Computed values

When Nb3 S8 Ti1 in C2/m is calculated with vdW-DF3-opt2, the electronic DOS in a window of about ±0.4 eV centered on the Fermi energy is 0.505 states/eV per atom.